First-principles data

When ReMnSi (rhenium manganese silicide) (Pnma) is calculated with PBEsol, the magnetization μ_0M (PBEsol) is 0.00 T.